First-principles data

triclinic tin lead oxide Sn3Pb5O12 in P1 by r²SCAN (remark: doubtful) → static ε_r 24
Ti3TaIn2C2 in P3m1 by OFR2 → V/N 15 Å^3/atom
tetragonal Pt-Co-Al compound Pt2CoAl3 in P4/mmm by PBEsol → V/N 13 Å^3/atom
Hf2ZnAl3 in R-3m by HSE06 → V/N 17 Å^3/atom
BiGaF6 in R-3, -1% biaxial strain in the (11-20) plane by PET-OMAD-S (machine-learned potential) → V/N 15 Å^3/atom
monoclinic indium gallium aluminum antimonide In2GaAlSb4 in Pm by PBEsol → E_f -0.1 eV per atom
Bi2STeCl2 in P3m1, +2% uniaxial strain along [0001], other dimensions held by r2SCAN+D3(BJ) (remark: without LO-TO splitting) → highest optical phonon frequency at Γ 248 cm-1
cubic Hf-Au-Al compound HfAuAl in F-43m by rev-vdW-DF2 (remark: without LO-TO splitting) → highest optical phonon frequency at Γ 257 cm-1
monoclinic RbNaAg2Se2Te4 in C2 by PBEsol → E_f -0.3 eV per atom
tetragonal La-Au compound La3Au in P4/mmm by PET-OMat-S (machine-learned potential) → B_0 31 GPa
CuGa3As2Se2 in P-4m2, on the lattice of CuAl3As2Se2 by HSE06 → computed direct gap E_g,dir 1.035 eV
monoclinic MgH4O2Br2 in C2/m by HSE06 → computed E_g 5.6 eV
hexagonal Zr-Ni-Al compound ZrNiAl in P63/mmc by PBEsol → electrical resistivity at 300 K 31 uOhm cm
tetragonal Sc-Ru-Ag compound Sc2RuAg2 in I4/mmm by PBEsol → min. optical phonon freq. at Γ (imag. as negative) 108.7 cm-1
tetragonal Nb-Cu compound NbCu in P4/mmm by PET-MAD-S 1.6 (machine-learned potential) → B_0 159 GPa
GeInSbSe in P3m1 by HSE06+D3(BJ) → average electron effective mass 0.08 m₀